{"compound": "Cs1 Fr1 H2 Pt1", "space_group": "P4/mmm, #123", "system": "(2,2) superlattice", "method": "PBEsol", "electron band mass [m₀]": 0.44}
{"compound": "Bi1 Ge1 In1 Se1", "space_group": "P3m1, #156", "method": "r²SCAN+D3(BJ)", "remark": "doubtful", "electron band mass [m₀]": 0.34}
{"compound": "Fe2 Li2 Nb1 Sn2 Ta1", "space_group": "Pmn2₁, #31", "system": "(2,2) superlattice", "method": "r2SCAN", "remark": "doubtful", "electron band mass [m₀]": 0.46}
{"compound": "sodium metasilicate (Na₂SiO₃)", "space_group": "Cmc2₁, #36", "method": "r2SCAN", "electron band mass [m₀]": 0.48}
{"compound": "Br2 I1 La1", "space_group": "P2₁/m, #11", "method": "SCAN+rVV10", "remark": "doubtful", "electron band mass [m₀]": 3.35}
{"compound": "Ge1 O3 Zr1", "space_group": "R3m, #160", "method": "r2SCAN", "remark": "doubtful", "electron band mass [m₀]": 1.12}
{"compound": "Ca2PN3", "space_group": "Cmc21", "method": "PBEsol", "electron band mass [m₀]": 0.82}
{"compound": "NaAlTe2", "space_group": "P-3m1", "method": "LDA", "electron band mass [m₀]": 0.32}
{"compound": "Ba2HFI2", "space_group": "P21/m", "system": "2 + 2 superlattice", "method": "r2SCAN", "electron band mass [m₀]": 0.62}
{"compound": "Cd1 S2 Zn1", "space_group": "R3m, #160", "method": "r2SCAN", "electron band mass [m₀]": 0.17}
{"compound": "Ba2 S1 Se1 Sr2 Te2", "space_group": "Pm, #6", "system": "(2,2) superlattice", "method": "LDA", "remark": "doubtful", "electron band mass [m₀]": 0.36}
{"compound": "Be1 Cu2 S4 Si1", "space_group": "Amm2, #38", "method": "rMS-RPBEl", "electron band mass [m₀]": 0.33}
{"compound": "Al2 S1 Se2", "space_group": "I4₁md, #109", "method": "r2SCAN", "electron band mass [m₀]": 0.41}
{"compound": "Ni1 O4 Pt1", "space_group": "P3̄m1, #164", "system": "(4,4) superlattice", "method": "r2SCAN", "electron band mass [m₀]": 1.18}
{"compound": "ScHBr2", "space_group": "P63/mmc", "method": "MS0", "electron band mass [m₀]": 1.73}
{"compound": "Rb1 S1 Sc1 Se1", "space_group": "Pc, #7", "system": "(2,2) superlattice", "method": "HSE06", "remark": "doubtful", "electron band mass [m₀]": 0.72}
{"compound": "LaScAl2O6", "space_group": "P4/mmm", "system": "2 + 2 superlattice", "method": "r2SCAN", "electron band mass [m₀]": 0.95}
{"compound": "Ag1 H4 Li3 S2 Se2", "space_group": "P2, #3", "system": "(2,2) superlattice", "method": "rSCAN", "electron band mass [m₀]": 0.41}
{"compound": "Ge1 Na4 O6 Si1", "space_group": "Cm, #8", "system": "(1,1) superlattice", "method": "LDA", "electron band mass [m₀]": 0.45}
{"compound": "As1 P1 S4 Te2", "space_group": "P1, #1", "system": "(1,1) superlattice", "method": "PBEsol", "electron band mass [m₀]": 0.32}
{"compound": "chalcopyrite ZnSiAs2", "space_group": "I-42d", "method": "PBEsol", "remark": "doubtful", "electron band mass [m₀]": 0.34}
{"compound": "I1 O2 Sr1 Y1", "space_group": "I4mm, #107", "method": "r2SCAN", "electron band mass [m₀]": 0.88}
{"compound": "InAlSe3", "space_group": "R3m", "method": "r2SCAN", "electron band mass [m₀]": 0.17}
{"compound": "post-perovskite sodium zinc fluoride", "method": "r2SCAN", "electron band mass [m₀]": 0.52}
{"compound": "As1 Au4 K2 P1", "space_group": "Pc, #7", "system": "(2,2) superlattice", "method": "r2SCAN", "electron band mass [m₀]": 0.29}
{"compound": "TiGaRuIr", "space_group": "R-3m", "system": "2 + 2 superlattice", "method": "r2SCAN", "electron band mass [m₀]": 0.47}
{"compound": "Cs1 S2 Tb1", "space_group": "R3̄m, #166", "method": "HSE06", "electron band mass [m₀]": 0.44}
{"compound": "Y2InGaC2O2", "space_group": "P3m1", "system": "1 + 1 superlattice", "method": "r2SCAN", "remark": "doubtful", "electron band mass [m₀]": 0.65}
{"compound": "Fe1 Hf1 Zn4", "space_group": "F4̄3m, #216", "method": "PBEsol", "remark": "doubtful", "electron band mass [m₀]": 2.43}
{"compound": "K2Na2PoTe", "space_group": "P4/nmm", "system": "2 + 2 superlattice", "method": "PBEsol", "electron band mass [m₀]": 0.18}
{"compound": "chalcopyrite CuGaSe2", "space_group": "I-42d", "method": "r²SCAN+D3(BJ)", "electron band mass [m₀]": 0.08}
{"compound": "CaMg2S3", "space_group": "P-3m1", "method": "TASK", "electron band mass [m₀]": 0.49}